Calculations on an isolated pair of neutral Co and Nb atoms (lowest electronic state found, spin-unrestricted) with scalar-relativistic r2SCAN yield a 2M_S at R = 0.6 Å of 4, a 2M_S at R = 0.7 Å of 2, a 2M_S at R = 0.8 Å of 2, a 2M_S at R = 0.9 Å of 2, a 2M_S at R = 1.3 Å of 2 and a 2M_S at R = 1.4 Å of 2. Calculations on an isolated pair of neutral Si and Mo atoms (lowest electronic state found, spin-unrestricted) with scalar-relativistic Hartree-Fock (remark: unlike r2SCAN's) yield a 2M_S at R = 0.4 Å of 2 and a 2M_S at R = 1.2 Å of 4. With scalar-relativistic r2SCAN, we obtain for an isolated pair of neutral Sb and Cs atoms (lowest electronic state found, spin-unrestricted) a 2M_S at R = 0.35 Å of 0.00, a 2M_S at R = 0.45 Å of 0.00, a 2M_S at R = 0.5 Å of 0.00, a 2M_S at R = 0.7 Å of 2, a 2M_S at R = 0.8 Å of 4 and a 2M_S at R = 1 Å of 0.00. Calculations on the isolated neutral Li–Be diatomic system (lowest electronic state found, unrestricted calculation) with scalar-relativistic MP2 (remark: unlike r2SCAN's) yield a 2M_S at R = 0.25 Å of 1. With scalar-relativistic ωB97M-V, we obtain for the isolated neutral Al–Mo diatomic system (lowest electronic state found, unrestricted calculation) (remark: unlike r2SCAN's) a 2M_S at R = 1.2 Å of 1 and a 2M_S at R = 2 Å of 3. Calculations on the isolated neutral Ba–Hf diatomic system (lowest electronic state found, unrestricted calculation) with scalar-relativistic r2SCAN yield a 2M_S at R = 0.4 Å of 0.00, a 2M_S at R = 0.45 Å of 0.00, a 2M_S at R = 0.5 Å of 2, a 2M_S at R = 0.8 Å of 2, a 2M_S at R = 0.9 Å of 2 and a 2M_S at R = 1 Å of 2. With scalar-relativistic r2SCAN, we obtain for the isolated neutral N–I diatomic system (lowest electronic state found, unrestricted calculation) a 2M_S at R = 0.5 Å of 2, a 2M_S at R = 0.6 Å of 0.00, a 2M_S at R = 0.7 Å of 0.00, a 2M_S at R = 0.8 Å of 0.00, a 2M_S at R = 0.9 Å of 2 and a 2M_S at R = 1 Å of 2. With scalar-relativistic r2SCAN, we obtain for the isolated neutral H–Ne diatomic system (lowest electronic state found, unrestricted calculation) a 2M_S at R = 0.05 Å of 1, a 2M_S at R = 0.07 Å of 1, a 2M_S at R = 0.1 Å of 1, a 2M_S at R = 0.125 Å of 1, a 2M_S at R = 0.15 Å of 1 and a 2M_S at R = 0.2 Å of 1. Calculations on the isolated neutral Ar–Sc diatomic system (lowest electronic state found, unrestricted calculation) with scalar-relativistic LDA (remark: unlike r2SCAN's) yield a 2M_S at R = 0.45 Å of 3, a 2M_S at R = 0.7 Å of 1 and a 2M_S at R = 1 Å of 3. Calculations on the isolated neutral Ti–Cr diatomic system (lowest electronic state found, unrestricted calculation) with scalar-relativistic r2SCAN yield a 2M_S at R = 1.1 Å of 0.00, a 2M_S at R = 1.2 Å of 0.00, a 2M_S at R = 1.3 Å of 2, a 2M_S at R = 1.4 Å of 2 and a 2M_S at R = 1.5 Å of 2. Calculations on the isolated neutral Si–Sr diatomic system (lowest electronic state found, unrestricted calculation) with scalar-relativistic PBE0 (remark: unlike r2SCAN's) yield a 2M_S at R = 0.7 Å of 0.00. Calculations on an isolated pair of neutral Mn and In atoms (lowest electronic state found, spin-unrestricted) with scalar-relativistic r2SCAN yield a 2M_S at R = 0.8 Å of 0.00, a 2M_S at R = 1 Å of 4 and a 2M_S at R = 1.1 Å of 4. With scalar-relativistic r2SCAN, we obtain for the isolated neutral Li–Mn diatomic system (lowest electronic state found, unrestricted calculation) a 2M_S at R = 0.3 Å of 2, a 2M_S at R = 0.35 Å of 2, a 2M_S at R = 0.4 Å of 2, a 2M_S at R = 1 Å of 2 and a 2M_S at R = 1.3 Å of 4. With scalar-relativistic r2SCAN, we obtain for an isolated pair of neutral Cl and Os atoms (lowest electronic state found, spin-unrestricted) a 2M_S at R = 0.3 Å of 1, a 2M_S at R = 0.35 Å of 1, a 2M_S at R = 0.4 Å of 1, a 2M_S at R = 0.45 Å of 1, a 2M_S at R = 0.5 Å of 1 and a 2M_S at R = 0.6 Å of 1. With scalar-relativistic CCSD(T), we obtain for the isolated neutral Br–Re diatomic system (lowest electronic state found, unrestricted calculation) (remark: unlike r2SCAN's) a 2M_S at R = 1.5 Å of 0.00. Calculations on the isolated neutral C–Fe diatomic system (lowest electronic state found, unrestricted calculation) with scalar-relativistic r2SCAN yield a 2M_S at R = 0.35 Å of 0.00, a 2M_S at R = 0.4 Å of 0.00, a 2M_S at R = 0.45 Å of 2, a 2M_S at R = 0.5 Å of 2, a 2M_S at R = 0.7 Å of 0.00 and a 2M_S at R = 0.8 Å of 0.00.